Simulation summary

We ran PBEsol + Boltzmann transport on C54 TiSi2(001) with one adsorbed Ta atom per cell (157 Å² surface cell, with a the shortest axis and c the longest) (remark: the same calculation in r2SCAN missed its lab check on pure metals; the bare face reconstructs in this cell; includes a change of the whole surface's reconstruction) and found that its diffuseness 1 - p of electron scattering (share of drift momentum lost, 0 if specular) is 0.771, its added resistivity times thickness per surface of a thick film (averaged over current directions) is 12.72 μΩ cm nm, its added resistivity times thickness per surface of a thick film (current along [100]) is 14.12 μΩ cm nm, its added resistivity times thickness per surface of a thick film (current along [010]) is 11.32 μΩ cm nm, its diffuse-scattering cross-section per defect is 82.6 Å² and its rise in resistivity times thickness over the clean surface's, scaled to one defect per nm² is 13.62 μΩ cm nm.